DFT results

| compound | space group | case | functional | result |
|---|---|---|---|---|
| orthorhombic Ir7Pt | No. 65 | (010)-plane biaxial strain: -2.4% | r2SCAN meta-GGA | electronic DOS in a window of about ±0.2 eV centered on the Fermi energy 0.904 states/eV per atom; E(ε) − E(0) 34.63 meV per atom; half-trace of the in-plane stress tensor (compression negative) -16.97 GPa |
| tetragonal PbCuS2 | No. 123 | - | DFT-LDA | electronic DOS in a window of about ±0.2 eV centered on the Fermi energy 0.526 states/eV per atom; Fermi-surface average of vF 5.364 10⁵ m/s |
| rhombohedral Mo3Cr3Si2 | No. 155 | - | LDA (VWN) | electronic DOS in a window of about ±0.2 eV centered on the Fermi energy 0.644 states/eV per atom |
| TiSiP2I2 | Pm | - | r2SCAN meta-GGA | electronic DOS in a window of about ±0.2 eV centered on the Fermi energy 0.239 states/eV per atom |
| cubic Mo3Ir | No. 223 | (110)-plane biaxial strain: +0.75% | DFT (PBEsol) | electronic DOS in a window of about ±0.2 eV centered on the Fermi energy 1.192 states/eV per atom; E(ε) − E(0) 2.402 meV per atom; half-trace of the in-plane stress tensor (compression negative) 3.422 GPa |
| 2H-tantalum disulfide | - | - | optB88-vdW | electronic DOS in a window of about ±0.2 eV centered on the Fermi energy 0.779 states/eV per atom |
| hexagonal IrCuAl2 | No. 186 | - | DFT (PBE) | electronic DOS in a window of about ±0.2 eV centered on the Fermi energy 0.405 states/eV per atom |
| InS | P63/mmc | - | MS2 | electronic DOS in a window of about ±0.2 eV centered on the Fermi energy 0.318 states/eV per atom |